Compound & Space group & System & Functional & Relative energy vs. the Imm2 ordering with 33% heteroatomic pairs [meV per atom] \\
\hline
TaNbP$_{2}$ & Imm2 & 50% unlike-species pairs, Imm2 ordering & LDA & -0.288 \\